Simulation summary

| Formula | System | Functional | Remark | Result |
|---|---|---|---|---|
| step in which adsorbed Si₂H₆ and adsorbed F react to give adsorbed SiH₃SiH₂ and adsorbed HF on Mo(111) | - | harmonic transition-state theory on RPBE//rev-vdW-DF2 | the path may rise further; only an estimate, as no saddle converged; further bonds break past the saddle | lg(k_f/s⁻¹) at 200 °C, site-normalised, unit coverages 9.6; lg(k_f/s⁻¹) at 300 °C, site-normalised, unit coverages 10.1; lg(k_f/s⁻¹) at 400 °C, site-normalised, unit coverages 10.4; log10 of the backward rate constant in site⁻¹ s⁻¹ at 300 °C and unit coverages 9.3 |
| reaction Ru(C6H6)(chd)* → Ru(cyclo[CH2CHCHCHCHCH])(C6H6)* + H* on Ru(0001) precovered with 7.5 O per nm² | 1.59 nm² cell, chd: 1,3-cyclohexadiene | harmonic transition-state theory on RPBE//rev-vdW-DF2 | may be too fast, as any rise to the separated fragments isn't counted; the reactant is unbound in this method, so this means little | base-10 logarithm of the forward reaction rate constant in s⁻¹ at 200 °C 3.7; base-10 logarithm of the forward reaction rate constant in s⁻¹ at 300 °C 5.3; base-10 logarithm of the forward reaction rate constant in s⁻¹ at 400 °C 6.5 |